First-principles data

KNd₂S₃ (space group P6₃/mmc); r2SCAN; density: 4.44 g/cm3; energy above the convex hull of competing phases: 16 meV atom⁻¹; DOS at the Fermi level: 0.24 per eV per atom
NaMgVO₄ (space group Pnma); r²SCAN+U; density: 3.27 g/cm3; energy above the convex hull of competing phases: 1 meV atom⁻¹
Y₃SbSe₂ (space group P3̄m1); r2SCAN; density: 5.85 g/cm3; energy above the convex hull of competing phases: 11 meV atom⁻¹; cohesive energy E_c: 5.13 eV per atom; DOS at the Fermi level: 0.39 per eV per atom
Y₂CuSe (space group Cmcm); r2SCAN; density: 5.78 g/cm3; energy above the convex hull of competing phases: 13 meV atom⁻¹; cohesive energy E_c: 4.81 eV per atom; DOS at the Fermi level: 0.52 per eV per atom
ScNi₃Si₂ (space group C2/m); r2SCAN; density: 5.90 g/cm3; energy above the convex hull of competing phases: 7 meV atom⁻¹; cohesive energy E_c: 5.31 eV per atom; DOS at the Fermi level: 0.50 per eV per atom
MgCdO₂ (space group R3̄m); r2SCAN; density: 6.25 g/cm3; energy above the convex hull of competing phases: 58 meV atom⁻¹
LiAuTe (space group F4̄3m); r2SCAN; density: 8.22 g/cm3; energy above the convex hull of competing phases: 15 meV atom⁻¹; cohesive energy E_c: 3.03 eV per atom; DOS at the Fermi level: 0.01 per eV per atom
CsTlNiF6 (space group Imma); r²SCAN+U; density: 5.34 g/cm3; energy above the convex hull of competing phases: 5 meV atom⁻¹
ZrTiCo (space group Imma); r2SCAN; density: 6.80 g/cm3; energy above the convex hull of competing phases: 62 meV atom⁻¹; cohesive energy E_c: 5.24 eV per atom; DOS at the Fermi level: 0.71 per eV per atom
LaMg₂P₂ (space group P3̄m1); PBEsol; density: 3.81 g/cm3; energy above the convex hull of competing phases: -49 meV atom⁻¹; DOS at the Fermi level: 0.34 per eV per atom
double perovskite strontium yttrium tantalate; r²SCAN+rVV10; density: 6.43 g/cm3; energy above the convex hull of competing phases: -49 meV atom⁻¹; cohesive energy E_c: 6.90 eV per atom
MnPdSb₆ (space group C2/m); r2SCAN; density: 6.89 g/cm3; energy above the convex hull of competing phases: 22 meV atom⁻¹; cohesive energy E_c: 2.99 eV per atom; DOS at the Fermi level: 0.43 per eV per atom
CrGeO₄ (space group Cmmm); r2SCAN; density: 5.54 g/cm3; energy above the convex hull of competing phases: 34 meV atom⁻¹; cohesive energy E_c: 5.09 eV per atom
LaBiO₂I₂ (space group P4mm); r²SCAN+D4; density: 6.79 g/cm3; energy above the convex hull of competing phases: 21 meV atom⁻¹
CdCr₄Se₈ (space group F4̄3m); r2SCAN; density: 5.42 g/cm3; energy above the convex hull of competing phases: 43 meV atom⁻¹; cohesive energy E_c: 3.44 eV per atom; DOS at the Fermi level: 0.19 per eV per atom
Cu2HgGeTe2Se2 (space group C2); r²SCAN+rVV10; density: 6.64 g/cm3; energy above the convex hull of competing phases: 20 meV atom⁻¹; cohesive energy E_c: 3.13 eV per atom
copper metavanadate (CuV₂O₆) (space group P1̄); r2SCAN; density: 3.93 g/cm3; energy above the convex hull of competing phases: -5 meV atom⁻¹; cohesive energy E_c: 5.49 eV per atom
SrZn₂O₃ (space group Immm); r2SCAN; density: 5.98 g/cm3; energy above the convex hull of competing phases: 32 meV atom⁻¹; cohesive energy E_c: 4.25 eV per atom
LiUO₃ (space group R3c); r²SCAN+U; density: 7.60 g/cm3; energy above the convex hull of competing phases: -34 meV atom⁻¹
Mn3O2F4 (space group P42/mnm); r²SCAN+U; density: 4.25 g/cm3; energy above the convex hull of competing phases: 30 meV atom⁻¹
Ba₄BiAsO (space group I4mm); r2SCAN; density: 5.63 g/cm3; energy above the convex hull of competing phases: -8 meV atom⁻¹; cohesive energy E_c: 4.05 eV per atom
Hf2Mo2C3 (space group C2/m); r2SCAN; density: 10.91 g/cm3; energy above the convex hull of competing phases: 43 meV atom⁻¹; cohesive energy E_c: 7.32 eV per atom; DOS at the Fermi level: 0.39 per eV per atom
Cu6TaNbTe8 (space group P-4m2); r2SCAN; density: 6.57 g/cm3; energy above the convex hull of competing phases: 0 meV atom⁻¹; cohesive energy E_c: 3.84 eV per atom
Sr₅(AsO₄)₃F (space group P6₃/m); r2SCAN; density: 4.51 g/cm3; energy above the convex hull of competing phases: -21 meV atom⁻¹; cohesive energy E_c: 5.17 eV per atom
NiPt₃Si₄ (space group P2₁/m); r2SCAN; density: 10.97 g/cm3; energy above the convex hull of competing phases: 5 meV atom⁻¹; cohesive energy E_c: 5.68 eV per atom; DOS at the Fermi level: 0.25 per eV per atom
Al2SbP (space group I-42d); r2SCAN; density: 3.49 g/cm3; energy above the convex hull of competing phases: 39 meV atom⁻¹; cohesive energy E_c: 3.75 eV per atom
Mg8Ru (space group C2/m); r2SCAN; density: 2.74 g/cm3; energy above the convex hull of competing phases: 79 meV atom⁻¹; cohesive energy E_c: 2.18 eV per atom; DOS at the Fermi level: 0.49 per eV per atom
NaAs (space group P2₁2₁2₁); r2SCAN; density: 3.37 g/cm3; energy above the convex hull of competing phases: -23 meV atom⁻¹; cohesive energy E_c: 2.49 eV per atom
TiZnGa₂ (space group P4/mmm); r2SCAN; density: 7.07 g/cm3; energy above the convex hull of competing phases: -8 meV atom⁻¹; cohesive energy E_c: 3.37 eV per atom; DOS at the Fermi level: 0.26 per eV per atom
rhombohedral C60 polymer (carbon); r²SCAN+rVV10; density: 2.02 g/cm3; energy above the convex hull of competing phases: 436 meV atom⁻¹; cohesive energy E_c: 7.27 eV per atom; vs observed: C (diamond, Fd-3m): cohesive energy = 713 kJ/mol (heat of vaporisation); C (graphite, P63/mmc): density = 2.2 g/cm³ (single crystal)
Ca₄Ag₂O₇ (space group P2₁/c); r²SCAN+U; density: 4.61 g/cm3; energy above the convex hull of competing phases: 117 meV atom⁻¹
Cu₂InGaSe₄ (space group I4̄2m); r2SCAN; density: 5.64 g/cm3; energy above the convex hull of competing phases: 4 meV atom⁻¹; cohesive energy E_c: 3.46 eV per atom